Simulation summary

Formula & Symmetry & System & Method & Result \\
\hline
BaCdF4 & R-3m & - & GW (G0W0 from PBE) & calculated smallest direct gap 7.067 eV \\
MgScGe2 & Amm2, #38 & (001) plane strained biaxially by -0.8% & PET-OMAD-S (machine-learned potential) & E(ε) − E(0) 1.242 meV/atom; average of the two in-plane principal stresses (tension taken as positive) -1.360 GPa \\
CoNi2 & P-3m1, #164 & sheared by +2.25% between the [1-100] and [0001] axes & r2SCAN & average nearest-neighbor distance 2.454 angstrom; shortest Ni–neighbor distance in the first coordination shell 2.454 angstrom; distance from nickel to the furthest atom in its first coordination sphere 2.504 angstrom \\
ScGe2SbTe5 & P3m1 & - & HSE06 & calculated bandgap 0.62 eV \\
ordered Sn0.5Si0.5O2 & P2, #3 & uniaxially strained by -2% along [010] & HSE06@PBE & calculated smallest direct gap 4.017 eV \\
Cu2CoGa & Fm-3m & - & PBEsol & volume 11.6 Å³ per atom \\
Mg3GeO4 & Cm, #8 & - & rev-vdW-DF2 & calculated smallest direct gap 2.100 eV \\
ordered Ga0.25Al0.75As & P-4m2, #115 & - & PBE & lowest zone-centre optic mode frequency (negative when imaginary) 73.18 cm-1 \\
ordered Sc0.875Al0.125N & C2/m, #12 & uniaxially strained by +1.2% along [100] & PBEsol & lattice parameter a 13.84 angstrom; unit cell dimension b 3.123 angstrom; unit-cell parameter c 10.40 angstrom; theoretical density 4.306 g/cm^3; average nearest-neighbor distance 2.193 angstrom; shortest Sc–neighbor distance in the first coordination shell 2.192 angstrom \\
ReO3-type AlF3 & - & - & PET-MAD-S 1.6 (machine-learned potential) & polycrystalline longitudinal sound velocity 8.800 km s⁻¹; aggregate shear-wave velocity V_S 5.068 km s⁻¹; Debye temperature (elastic) 739.1 K \\
Fe3CoPt3Ni5 & Pmmm & - & PBEsol & D(E) averaged from about 0.4 eV below to about 0.4 eV above E_F 0.893 states/eV per atom; spin polarisation of the electronic states near the Fermi level -49.33 %; maximum site-projected spin moment 2.970 Bohr magnetons \\
VSe & P6_3mc, #186 & - & PW91 & net magnetic moment μ 1.49 μ_B/atom \\